First-principles data

Task: estimate the r2SCAN meta-GGA result for the (10-11) surface of Nb6Mn7 (space group R-3m) (12.4 Å film) (remark: doubtful).
Answer: DOS within ~0.2 eV of EF 0.926 states/eV per atom, electron spin polarization in an energy window around EF -3.06 % and largest on-site spin moment 3.985 Bohr magnetons

Q: What does r2SCAN meta-GGA give for the (010) surface of Ti7Nb3 (space group C2/m) (9.2 Å film)?
A: The DOS within ~0.2 eV of EF is 1.566 states/eV per atom.

Q: What does r2SCAN+D3(BJ) give for Ag8Y (space group I4/mmm, #139)?
A: The DOS within ~0.2 eV of EF is 0.395 states/eV per atom.

Q: What does HSE06 hybrid DFT give for the V_Mg^{0} defect in GaMgPdRh (space group F-43m, #216) (32-atom cell)?
A: The DOS within ~0.4 eV of EF is 0.217 states/eV per atom.

Task: estimate the r2SCAN meta-GGA result for the Y_Al^{0} defect in Al3FeSn2Y3 (space group P-62m, #189) (27-atom cell, from the pure elements).
Answer: E_form 1.16 eV

Task: estimate the vdW-DF-C09 result for C2FKO6Pb2 (space group P63/mmc, #194).
Answer: harmonic mean of the directional hole effective masses 2.932 m₀

Q: What does HSE06 hybrid DFT give for the Na_Mg defect (site 1 of 3) in wadsleyite (magnesium orthosilicate) (1 in 8) (remark: doubtful: it includes the strain energy of another functional's geometry)?
A: The ΔE_sub is 5.39 eV.

Q: What does HSE06 hybrid DFT give for C3N2Ti8(110) (space group C2/m, #12) (15.4 Å film)?
A: The DOS within ~0.2 eV of EF is 0.426 states/eV per atom.

Task: estimate the r2SCAN meta-GGA result for Bi2Ga3InSb2 (space group C2, #5).
Answer: volume per atom 31.9 Å³/atom

Q: What does r2SCAN meta-GGA give for InMg2NaSe4 (space group I-42m, #121)?
A: The volume per atom is 28.3 Å³/atom.

Task: estimate the WC result for radium telluride (RaTe) (space group Fm-3m, #225).
Answer: calculated band-gap energy 1.77 eV

Q: What does DFT (PBEsol) give for the V_Sn^{0} defect in Au3GaInSn (space group P21/m, #11) (24-atom cell, from the pure elements)?
A: The E_form is 1.20 eV.